Computed values

Formula  System  Method  Aluminum-27 nuclear quadrupole coupling eQV_zz/h [MHz]  Integrated spin magnetization in the atom's Voronoi volume [electrons]
alpha-aluminum oxide  carbon-carbon pair (C_O–C_O), charge +1, spin 1/2, about C1 symmetry, nucleus: Al with 3 O at 1.74 to 1.80 Å and 2 C at 2.02 to 2.06 Å, 2.02 Å from the atom with the most spin  r²SCAN on HSE06 geometries  -9.30  0.015